DFT results

Li2HgHF6 (C2/m), neutral Li vacancy, 30-atom cell, from the pure elements by r2SCAN+SOC (remark: doubtful: it includes the strain energy of another functional's geometry) => formation energy E$_f$ 6.38 eV
V12MnAl3 (Pmmm), neutral V vacancy (site 1 of 5), 32-atom cell, from the pure elements by DFT-LDA (remark: doubtful: it includes the strain energy of another functional's geometry) => formation energy E$_f$ 3.54 eV